{"formula": "tetragonal BaIn2Te4", "sg": "P4/nbm", "xc": "DFT (r2SCAN)", "remark": "doubtful", "average electron effective mass [m_0]": 0.27}
{"formula": "monoclinic MgCdHg4S6", "sg": "Cm", "xc": "v2-sregTM", "average electron effective mass [m_0]": 0.09}
{"formula": "monoclinic MgCdTeS", "sg": "Cm", "xc": "DFT-LDA", "average electron effective mass [m_0]": 0.14}
{"formula": "TiP2O6F2", "sg": "P-3m1", "case": "sheet, 3 layers", "xc": "DFT-LDA", "average electron effective mass [m_0]": 0.87}
{"formula": "monoclinic CdPSe2S", "sg": "C2/m", "case": "two-dimensional crystal, 1L", "xc": "rVV10", "average electron effective mass [m_0]": 0.20}
{"formula": "monoclinic TlNbOBr4", "sg": "C2", "xc": "HSEsol", "average electron effective mass [m_0]": 0.84}
{"formula": "monoclinic Li2HfZr3N6", "sg": "Cm", "xc": "DFT (r2SCAN)", "remark": "doubtful", "average electron effective mass [m_0]": 0.68}
{"formula": "monoclinic K2HgTe2", "sg": "C2/m", "xc": "r2SCAN+D3(BJ)-ATM", "remark": "doubtful: it relaxed to a cell whose proportions differ from the given one's by over 8%", "average electron effective mass [m_0]": 0.30}